Calculated properties

LDA on r2SCAN+rVV10 geometries run on a free-standing (001) film of 6 cation layers cut from polar orthorhombic (Pca21) HfO2, polar axis c, 1×2 cell, with 2 × (OH⁻ added on the positive face and H⁺ added on the negative face), doped with 2 La for Hf and 1 O vacancy per 52 Å² cell, dopants in the middle layers (remark: not checked against measurements; the doped film is only metastable; includes a rearrangement of a face) finished: reaction energy for La doping that consumes hexagonal La2O3 and yields monoclinic HfO2 = 0.017 eV per La
r2SCAN on r2SCAN+rVV10 geometries run on slab model of the orthorhombic Pca21 Hf0.5Zr0.5O2 (100) surface (free-standing, 6 cation layers), polar axis c, Hf and Zr in alternate planes, 1×2 cell, bare, doped with 1 La for Hf and 1 F for O per 51 Å² cell, dopants in the outermost cation layer at the face with the lower vacuum level before doping (remark: not checked against measurements; the doped film is only metastable) finished: lanthanum dissolution energy (hexagonal La2O3 + HF in, monoclinic HfO2 + H2O out) = -2.475 eV per La, vacuum-level step of the doped film minus that of the undoped film (each as the originally higher-level face minus the other) = 0.88 eV